First-principles data

crystal	space group	theory	elastic tensor component C44 [GPa]	Poisson's ratio (Hill)
Pd2Co3Fe	P3m1, No. 156	EAM (force field)	49.61	0.356